Calculations on Mg2CoH7 (Fm-3m) with r2SCAN meta-GGA yield a magnetization M of 0.00 Bohr magnetons per atom.
With DFT (PBE), we obtain for Mg6 S9 Y2 (P-31m, trigonal) an atomic volume of 20.2 Å^3/atom.
With rev-vdW-DF2, we obtain for GeCH3F3 (R3m, rhombohedral) a magnetization M of 0.00 Bohr magnetons per atom.
Calculations on Sr2MnReO6 (C2/m) with r2SCAN meta-GGA yield a mass density of 6.73 g/cm^3, a signed distance to the hull of all other phases (positive above) of 49 meV atom⁻¹, a cohesive energy per atom of 5.59 eV per atom and a D(E_F) of 0.20 per eV per atom.
With r2SCAN meta-GGA, we obtain for Ca2 Mn3 O8 (C2/m, monoclinic) a magnetization M of 0.00 Bohr magnetons per atom.
Calculations on Na2Tl4(CO3)3 (Cm) with r2SCAN meta-GGA yield a heat of formation of -1.41 eV per atom.
Calculations on O6 Sc1 Ti3 (I2_13, cubic) with r2SCAN+U+rVV10 yield a magnetization M of 0.30 Bohr magnetons per atom.
With r2SCAN meta-GGA, we obtain for Li4Ca3Si2N6 (P-1) a calculated min. direct gap of 3.27 eV.
With r2SCAN meta-GGA, we obtain for picotpaulite (TlFe2S3) a mass density of 5.02 g/cm^3 and a signed distance to the hull of all other phases (positive above) of -21 meV atom⁻¹. In experiments on TlFe2S3 (picotpaulite), the density is 5.2 g/cm³ (calculated from X-ray cell).
Calculations on δ-Ni2Al3 (P-3m1, trigonal) with r2SCAN meta-GGA yield a magnetization M of 0.00 Bohr magnetons per atom.
Calculations on Ba1 F6 Si1 (R-3m, rhombohedral) with r2SCAN+rVV10 yield a mass density of 4.53 g/cm^3, a signed distance to the hull of all other phases (positive above) of -183 meV atom⁻¹ and a cohesive energy per atom of 5.44 eV per atom. Experiment gives it a density of 4.29 g/cm³ (rhombohedral).
Calculations on Ga13 Nb5 (Cmmm, orthorhombic) with DFT (PBE) yield a heat of formation of -0.32 eV per atom.
With HSE06+D3, we obtain for TlOCl (Pmmn) an atomic volume of 20.3 Å^3/atom.
Calculations on spinel Lu2MgS4 with HSE06 hybrid DFT yield a calculated min. direct gap of 2.89 eV, a mass density of 5.05 g/cm^3 and a signed distance to the hull of all other phases (positive above) of -13 meV atom⁻¹.
Calculations on Be1 Mo1 N4 Zn2 (Pna2_1, orthorhombic) with r2SCAN+rVV10 yield a heat of formation of -0.56 eV per atom.
Calculations on Mg2 N2 U1 (P-3m1, trigonal) with r2SCAN meta-GGA (remark: the magnetic order is undecided) yield a magnetization M of 0.00 Bohr magnetons per atom.